Task: estimate the r²SCAN result for tetragonal Tl₄La₃Ge (I4/mcm, #140).
Answer: enthalpy of formation -0.62 eV per atom

Q: What does r²SCAN give for cubic Rh₃LaC (Pm3̄m, #221)?
A: The enthalpy of formation is -0.41 eV per atom.

Task: estimate the r²SCAN+rVV10 result for rhombohedral Cu₃K₃P₂ (R3̄m, #166).
Answer: enthalpy of formation -0.40 eV per atom

Task: estimate the r²SCAN+rVV10 result for orthorhombic SrBa₂O₃ (Immm, #71).
Answer: enthalpy of formation -2.88 eV per atom

Q: What does r²SCAN+rVV10 give for trigonal LaLi₃Sb₂ (P3̄m1, #164)?
A: The enthalpy of formation is -1.02 eV per atom.

Q: What does HSE06+D3 give for rhombohedral cadmium indium selenide (R3̄m, #166)?
A: The enthalpy of formation is -0.63 eV per atom.

Q: What does r²SCAN+rVV10 give for CaTaO2N (Cc)?
A: The enthalpy of formation is -2.72 eV per atom.

Q: What does r²SCAN give for monoclinic Si₁₂O₂₃ (C2, #5)?
A: The enthalpy of formation is -2.95 eV per atom.